A surface Ta atom (bonded to H and 10 Ta, and to Si and I of the adsorbate; 0.2 Å above the adsorbate-free surface's top heavy atom) beside reacted SiH2I2 (split into SiH (on Ta), H (on Ta) and 2 × I (on Ta)) on clean Ta(110) surface (surface coverage 0.81 nm⁻²) was studied in r2SCAN ΔSCF on r2SCAN+rVV10 geometries (remark: its lab check passed, but had no case like this; other products may be lower), where its core-level Ta 4f7/2 binding energy (from the Fermi level, calibrated to one measured line) equals 22.37 eV, its core-level Ta 4f7/2 binding-energy shift (relative to the substrate's own line) equals 0.80 eV, its initial-state part of the Ta 4f7/2 shift (relative to the substrate's own line) equals 0.88 eV and its final-state (screening) part of the Ta 4f7/2 shift (relative to the substrate's own line) equals -0.08 eV.